First-principles data

TiNbCo6 (P-6m2)
functional: revTPSS
density of states N(E) averaged over approximately EF ± 0.2 eV: 0.935 states/eV per atom
maximum local spin moment: 0.001 Bohr magnetons